NaTaSiO5 (C2/c) by DD-RSH-CAM with spin-orbit coupling -> calculated DD-RSH-CAM minimum direct gap minus fundamental gap 0.00 eV
orthorhombic Nd₃GaO₆ (Cmc2₁, #36), temperature: 300, mass of: O, mass: 64.0 by Boltzmann equation in r2SCAN, with O's mass set to 64 -> wave-like tunneling fraction of the lattice thermal conductivity at 300 K from the Boltzmann transport equation in r2SCAN with the mass of one element altered 12.00 %, four-phonon contribution to the total scattering rate of heat-carrying phonons at 300 K with one element's mass modified (BTE, r2SCAN) 6.0 %, mean free path Λ_50 at which the normalized cumulative κ_lat reaches 0.5 (r²SCAN BTE, one element's mass modified, T = 300 K) 25.1 nm, BTE-calculated LTC along the a axis at 300 K using r2SCAN with one element assigned a different mass 2.91 W m-1 K-1, κ_L along b at 300 K (r2SCAN, phonon BTE, modified mass for one element) 2.48 W m-1 K-1, phonon thermal conductivity in the c direction at 300 K from the BTE with r2SCAN force constants and one element assigned a different mass 3.55 W m-1 K-1
tetragonal Zr₂Cu by r²SCAN -> magnetic moment per atom 0.00 Bohr magnetons per atom
LuGe2 (Cmcm), (021) surface by r²SCAN -> work function Φ 4.51 eV
Zn4MnSe4S (Imm2), (100) surface by r²SCAN -> γ_surf 0.47 J/m^2
triclinic La₄Bi₂O₉ (P1, #1) by r2SCANh -> magnetic moment per atom 0.00 Bohr magnetons per atom
orthorhombic Sr₂Ti₃O₈ (Cmm2, #35) by HSE -> calculated bandgap 3.32 eV
Ga2Te3 (Cc) by DD-r2SCANH with spin-orbit coupling -> calculated bandgap 1.26 eV [measured: Ga2Te3 (sphalerite type, F-43m): band gap = 1.1 eV]
orthorhombic K₂SrMgSb₂ (Pmc2₁, #26) by Boltzmann equation in r2SCAN+rVV10 -> off-diagonal fraction κ_OD/κ_L at 300 K (BTE, r2SCAN) 8.32 %, lattice thermal conductivity anisotropy ratio κ_max/κ_min at 300 K (BTE, r2SCAN) 1.87, lowest principal lattice thermal conductivity at 300 K from the phonon Boltzmann equation with r2SCAN force constants 0.87 W m-1 K-1, average phonon broadening relative to mode frequency at 300 K from the BTE with the r2SCAN functional 1.86 %, BTE-calculated mean phonon thermal conductivity κ_ph at 300 K using the r²SCAN functional 1.29 W m-1 K-1
tetragonal Ba₃Sn₂O₇ (I4/mmm, #139) by r²SCAN -> volumetric mass density 6.81 g cm⁻³, E_hull (compound itself excluded from the hull) -1 meV per atom, cohesive energy (E_coh) 5.26 eV/atom
2H-SiC by r²SCAN -> volumetric mass density 3.22 g cm⁻³, E_hull (compound itself excluded from the hull) -295 meV per atom, cohesive energy (E_coh) 6.44 eV/atom [measured: density = 3.2 g/cm³ (2H wurtzite, single crystal, X-ray density, X-ray diffraction); SiC (zincblende, F-43m): cohesive energy = 6.37 eV per atom]
Hg3CdTe4 (P-43m), temperature: 300, mass of: Cd, mass: 200.6 by Boltzmann equation in r2SCAN, with Cd's mass set to 200.6 -> average frequency-normalised phonon broadening at 300 K from Boltzmann transport in r2SCAN with a modified mass for one element 5.19 %, wave-like tunneling fraction of the lattice thermal conductivity at 300 K from the Boltzmann transport equation in r2SCAN with the mass of one element altered 8.51 %, four-phonon contribution to the total scattering rate of heat-carrying phonons at 300 K with one element's mass modified (BTE, r2SCAN) 49.9 %, mean free path Λ_50 at which the normalized cumulative κ_lat reaches 0.5 (r²SCAN BTE, one element's mass modified, T = 300 K) 21.6 nm
monoclinic GeSeS (P2₁/c, #14), (100)-oriented surface by r2SCAN+rVV10 -> ionization potential 6.27 eV
tetragonal Zn₂AsI (I4̄2d, #122) by r²SCAN -> enthalpy of formation -0.41 eV/atom
orthorhombic Tl₅Nb₂S₄Br₉ (Immm, #71), (110)-oriented surface by r2SCAN+rVV10 -> γ_surf 0.19 J/m^2
BaMgCoN2 (C2/m) by r²SCAN -> G 26 GPa, elastic modulus (E) 68 GPa
monoclinic YHf₃N₄ (C2/m, #12), (101)-oriented surface by r²SCAN -> γ_surf 1.54 J/m^2
orthorhombic MgB₂C₂ (Pnnm, #58) by r²SCAN -> G 127 GPa, elastic modulus (E) 296 GPa
SrCdSnSe4 (Ama2) by r2SCAN+rVV10 -> B_0 34 GPa
tetragonal Rh₃Cu (I4/mmm, #139), (110)-oriented surface by r²SCAN -> γ_surf 2.36 J/m^2
orthorhombic HfTiZnN (Cmcm, #63) by r2SCAN, from the Fermi surface -> mean plasma energy ħω_p 3.45 eV
triclinic ZnHPO₄·H₂O (P1, #1) by r2SCAN+rVV10 -> enthalpy of formation -1.69 eV/atom
pyrite-type PtN₂ by r²SCAN -> enthalpy of formation 0.35 eV/atom
TiNbB (Cmcm), (150) surface by r²SCAN -> γ_surf 2.52 J/m^2